Calculated properties

We ran r²SCAN on a (101) slab of Lu2BiO2 (about 7 Å thick (on the ordered crystal's own axes), with Sc for the outermost Lu) and found that its DOS within ~0.2 eV of E_F is 0.212 states/eV per atom.
When the ScZr5N6(010) surface (space group C2/m) (4.8 Å film) is calculated with PBEsol, the DOS within ~0.2 eV of E_F is 0.604 states/eV per atom.
We ran r²SCAN on the TiIrGe(001) surface (space group Pnma) (3.7 Å film) and found that its DOS within ~0.2 eV of E_F is 0.696 states/eV per atom.
When the ScNbC2(11-20) surface (space group P6_3/mmc) (8.0 Å film) is calculated with r²SCAN, the DOS within ~0.2 eV of E_F is 0.461 states/eV per atom.
When the Cu2InSe2S(010) surface (space group Cc) (11.7 Å film) is calculated with PBEsol, the DOS within ~0.2 eV of E_F is 0.610 states/eV per atom.
When a 2D sheet of NiV2Se6 (space group C2/m) (2 layers) is calculated with HSE06+D3(BJ), the DOS within ~0.2 eV of E_F is 0.172 states/eV per atom.
When a sheet of PdSeS (space group P3m1) (3 layers) is calculated with r2SCAN+D3(BJ), the DOS within ~0.2 eV of E_F is 0.325 states/eV per atom.
We ran PBEsol on the SrAl2(11-20) surface (space group P6/mmm) (9.3 Å film) and found that its DOS within ~0.2 eV of E_F is 0.722 states/eV per atom.
When the Ti4C2GeSn(11-20) surface (space group P-6m2) (4.7 Å film) is calculated with r2SCAN+rVV10, the DOS within ~0.2 eV of E_F is 0.511 states/eV per atom.
When the TiTcCoSn(110) surface (space group F-43m) (8.7 Å film) is calculated with PBEsol, the DOS within ~0.2 eV of E_F is 0.799 states/eV per atom.
When the InBiO2(10-10) surface (space group R-3m) (8.7 Å film) is calculated with LDA, the DOS within ~0.2 eV of E_F is 0.210 states/eV per atom.
When YNb2O6 (space group C2/m) is calculated with PBEsol, the DOS within ~0.2 eV of E_F is 0.490 states/eV per atom, the isotropic shear modulus μ (Hill approximation) is 49.81 GPa, the E_Hill is 133.0 GPa, the Poisson's ratio (Hill) is 0.335, the polycrystalline longitudinal sound velocity is 6.269 km/s and the transverse elastic wave velocity in the polycrystal is 3.126 km/s.
We ran PBEsol on the Ag4Al5(100) surface (space group I4/mmm) (4.3 Å film) (remark: doubtful) and found that its DOS within ~0.2 eV of E_F is 0.252 states/eV per atom.
We ran PBEsol on the (110) surface of V2MoMn (space group Fm-3m) (4.2 Å film) and found that its DOS within ~0.2 eV of E_F is 1.117 states/eV per atom.
We ran optPBE-vdW on the (11-20) surface of La3As2S (space group P-3m1) (12.8 Å film) (remark: doubtful) and found that its DOS within ~0.2 eV of E_F is 0.479 states/eV per atom.
We ran HSE12s on the BaPb3(0001) surface (space group R-3m) (22.9 Å film) and found that its DOS within ~0.2 eV of E_F is 0.420 states/eV per atom.
When the YScPt(10-10) surface (space group P-62m) (18.3 Å film) is calculated with rev-vdW-DF2, the DOS within ~0.2 eV of E_F is 1.153 states/eV per atom.
When the URh2Ge2(100) surface (space group P4/nmm) (4.1 Å film) is calculated with rVV10 (remark: not the ground state), the DOS within ~0.2 eV of E_F is 0.954 states/eV per atom, the degree of spin polarisation around E_F is 46.08 % and the max. atomic spin moment m_s is 1.611 μ_B.
We ran r²SCAN on the Pt5Pd4(010) surface (space group Immm) (4.1 Å film) and found that its DOS within ~0.2 eV of E_F is 2.559 states/eV per atom.
When the Ni3Sn-type Ni3In(0001) surface (8.3 Å film) is calculated with HSE06, the DOS within ~0.2 eV of E_F is 0.289 states/eV per atom, the degree of spin polarisation around E_F is -10.92 % and the max. atomic spin moment m_s is 0.967 μ_B.
When the Ti2In(11-20) surface (space group P6_3/mmc) (7.0 Å film) is calculated with r²SCAN, the DOS within ~0.2 eV of E_F is 1.495 states/eV per atom.
When the Ba2Ir3O8(110) surface (space group C2/m) (16.7 Å film) is calculated with HSE06, the DOS within ~0.2 eV of E_F is 0.145 states/eV per atom.
When a (110) slab of MoPtPd (about 11 Å thick (on the ordered crystal's own axes)) is calculated with r²SCAN, the DOS within ~0.2 eV of E_F is 0.826 states/eV per atom.
When Ba3In4Ge2 (space group C2/m) is calculated with HSE06, the DOS within ~0.2 eV of E_F is 0.147 states/eV per atom.
We ran HSE06 on Nb2WCrC2 (space group P4mm) and found that its DOS within ~0.2 eV of E_F is 0.447 states/eV per atom.
When a 2D sheet of Sb3Se4 (space group R-3m) (1 layer) is calculated with optB86b-vdW, the DOS within ~0.2 eV of E_F is 0.366 states/eV per atom.
We ran r²SCAN on the PdNiGeSi(100) surface (space group Pmn2_1) (10.0 Å film) and found that its DOS within ~0.2 eV of E_F is 0.326 states/eV per atom.
We ran r²SCAN on the (100) surface of Sc2Cu2Sn (space group P4/mbm) (3.5 Å film) and found that its DOS within ~0.2 eV of E_F is 0.882 states/eV per atom.
We ran BEEF-vdW on the Ni5Ge(110) surface (space group Cmme) (6.0 Å film) and found that its DOS within ~0.2 eV of E_F is 1.467 states/eV per atom, its degree of spin polarisation around E_F is -59.53 % and its max. atomic spin moment m_s is 0.513 μ_B.
We ran LDA on a (110) slab of ScZrPtPd (about 9 Å thick, with Cu for the outermost Pd) and found that its DOS within ~0.2 eV of E_F is 0.881 states/eV per atom.
When the NiCuAl2(110) surface (space group Fm-3m) (8.2 Å film) is calculated with HSE06 (remark: doubtful), the DOS within ~0.2 eV of E_F is 0.275 states/eV per atom.
When the AuAgSb(110) surface (space group F-43m) (4.5 Å film) is calculated with optB88-vdW, the DOS within ~0.2 eV of E_F is 0.535 states/eV per atom.